First-principles data

[PBEsol] HgSn4Se5 in R-3m: DOS within ~0.2 eV of EF = 0.109 states/eV per atom
[PBEsol] Bi6O8S in R-3, at 2.5 GPa: lattice parameter along the a axis = 6.642 Å, unit-cell edge length c = 19.43 Å, D_calc = 9.488 g/cc, nearest-neighbor distance averaged over all atoms = 2.227 Å, shortest Bi–neighbor distance in the first coordination shell = 2.153 Å, volume change = -5.171 %